DFT results

Calculations on MgVCo2 [P4/mmm] with PET-OMat-S (machine-learned potential) yield a bulk modulus of 127 GPa.